non-crystalline In-Ga oxide of metal composition In:Ga = 1:2, O atom (bonded to 1 In and 2 Ga; 3.22 Å from the defect) at interstitial H (charge -1; as H on metal; nearest metals In at 1.8 Å, Ga at 1.9 Å, Ga at 2.6 Å, In at 2.7 Å and Ga at 3.2 Å) by r2SCAN (remark: such values missed their lab check; a learned potential made the glass; usually not the lowest form at this charge) => ¹⁷O QCC (C_Q) 4.03 MHz, EFG asymmetry parameter η 0.80